Calculated properties

tBuCOOH adsorbed on amorphous SiO2 with 4.1 Si-CH3 per nm², coverage 0.69 per nm², intact | r2SCAN+rVV10 (remark: one small patch, and a learned potential made the glass; at best metastable, as a reacted form is lower in r2SCAN+rVV10) | shortest hydrogen bond (O-H···O), adsorbate H to acceptor: 1.82 Å | maximum change in C–O bond length upon adsorption: -0.018 Å | maximum change in O–H bond length upon adsorption: 0.014 Å